FeSiF6 (P-1) | r2SCAN+U | stiffness coefficient c$_{24}$: 23.5 GPa | stiffness coefficient c$_{25}$: -8.5 GPa | stiffness coefficient c$_{26}$: -7.2 GPa | stiffness coefficient c$_{34}$: -2.4 GPa | stiffness coefficient c$_{35}$: -1.3 GPa | stiffness coefficient c$_{36}$: 2.0 GPa
orthorhombic barium yttrium aluminum telluride (Ba$_{2}$YAlTe$_{5}$) (No. 36) | r2SCAN+rVV10 | average Bader volume of Ba: 28.4 Å^3 | average Bader volume of Y: 16.6 Å^3 | average Bader volume of Al: 8.9 Å^3 | average Bader volume of Te: 47.4 Å^3